We ran r²SCAN on BaCaAu₃ in Cmcm, #63 and found that its bare Drude plasma energy is 3.70 eV, its smallest principal Drude plasma energy ħω_p is 3.25 eV, its first (lowest) plasmon energy is 8.95 eV, its −Re(ε)/Im(ε) at a wavelength of 633 nm is 0.35, its solar absorptance of an opaque sample is 47 % and its luminous transmittance T_lum for a 10 nm thin film is 44 %.

We ran r²SCAN on La₅PdAg₂ in Pbam, #55 and found that its bare Drude plasma energy is 2.16 eV, its smallest principal Drude plasma energy ħω_p is 1.83 eV, its first (lowest) plasmon energy is 10.78 eV, its −Re(ε)/Im(ε) at a wavelength of 633 nm is 0.53, its solar absorptance of an opaque sample is 38 % and its luminous transmittance T_lum for a 10 nm thin film is 32 %.

When SrAg₄Bi in F4̄3m, #216 is calculated with r²SCAN, the bare Drude plasma energy is 3.80 eV, the first (lowest) plasmon energy is 0.67 eV, the interband absorption edge is 0.79 eV, the above-plasmon transparency window width is 0.12 eV, the −Re(ε)/Im(ε) at a wavelength of 633 nm is 0.18 and the solar absorptance of an opaque sample is 42 %.

When SrPtZnSi2 in I-4m2 is calculated with r²SCAN, the bare Drude plasma energy is 4.96 eV, the first (lowest) plasmon energy is 15.32 eV, the solar absorptance of an opaque sample is 47 %, the luminous transmittance T_lum for a 10 nm thin film is 33 %, the hyperbolic window width is 0.00 eV and the interband ε2 averaged over 800–2500 nm is 21.